First-principles data

At the r2SCAN+rVV10//rev-vdW-DF2 level, the surface reaction BOC(CH3)(CHC(CH3)(O))(ads) → acac(ads) + B(ads) on Cu(111) (acac: acetylacetonate) (remark: the same calculation in rev-vdW-DF2 missed its lab check) shows an activation energy from the adsorbed reactant of 1.87 eV.
According to r2SCAN+rVV10//rev-vdW-DF2, the surface reaction CHOH_ads → CH_ads + OH_ads on Al3Ta(110), Al termination (remark: the same calculation in rev-vdW-DF2 missed its lab check) has an activation energy from the adsorbed reactant of 0.07 eV.
At the r2SCAN+rVV10//rev-vdW-DF2 level, SiH2CH3(a) → CH3(a) + SiH2(a) at the Si-terminated WSi2(112) surface, tetragonal polymorph (remark: the same calculation in rev-vdW-DF2 missed its lab check) shows an activation energy from the adsorbed reactant of 0.89 eV.
According to optB88-vdW//rev-vdW-DF2, the reaction SiF2I* → SiFI* + F* on Si-terminated ZrSi2(021) (axes c < a < b) (remark: the same calculation in rev-vdW-DF2 missed its lab check) has an activation energy from the adsorbed reactant of 0.98 eV.
According to RPBE//rev-vdW-DF2, the reaction CH3CH2CH3* → CH3CHCH3* + H* on Al-terminated Al3Ti(110) (remark: the reactant is unbound in this method, so this means little) has an activation energy from the adsorbed reactant of 1.84 eV.
At the RPBE//rev-vdW-DF2 level, CHOH(ads) → COH(ads) + H(ads) on CoSi2(110) with mixed Co/Si termination shows an activation energy from the adsorbed reactant of 1.07 eV.
According to rev-vdW-DF2, the reaction Ta(CH3)3Cl2* → Ta(CH3)2Cl2* + CH3* on Si-terminated TaSi2(10-12) (remark: this method missed its lab check) has an activation energy from the adsorbed reactant of 0.30 eV and an apparent activation energy relative to the gas-phase reactant of -0.95 eV.
At the r2SCAN+rVV10//rev-vdW-DF2 level, the reaction Mo(N(CH3)2)4(NH2)* → Mo(N(CH3)2)4(NH)* + H* on Mo/N-terminated β-Mo2N(001) (remark: the same calculation in rev-vdW-DF2 missed its lab check; may include the slab's own magnetism) shows an activation energy from the adsorbed reactant of 1.56 eV.